Calculated properties

Compound; Space group; System; Method; Remark; Result
diamond-cubic Ge; Fd-3m; substitutional sulfur adjacent to fluorine in an interstitial position, at the measured lattice, charge -1, atom: Ge with 1 F at 1.85 Å and 3 Ge at 2.42 to 2.47 Å, 1.8 Å from the defect; r²SCAN ΔSCF; "such values missed their lab check; one k-point can split like atoms by about 0.3 eV"; "core-level Ge 2p binding-energy shift (relative to the perfect crystal) 0.32 eV; initial-state part of the Ge 2p shift (relative to the perfect crystal) 0.14 eV; final-state (screening) part of the Ge 2p shift (relative to the perfect crystal) 0.18 eV"
Ge(001)–GeO2 interface; -; "Ge atom (bonded to 1 H at 1.62 Å and 3 Ge at 2.44 Å; bonded to the added H; 3.9 Å into the Ge from the interface) at interstitial H (charge -1; 5.0 Å into the Ge from the interface) in a stack"; PBEsol ΔSCF on HSE06 geometries; "atoms' shifts narrowly missed their lab check; one small model of the interface"; "core-level Ge 2p binding-energy shift (relative to the mean line inside the Ge without the defect) -0.40 eV; initial-state part of the Ge 2p shift (relative to the mean line inside the Ge without the defect) -0.46 eV; final-state (screening) part of the Ge 2p shift (relative to the mean line inside the Ge without the defect) 0.06 eV"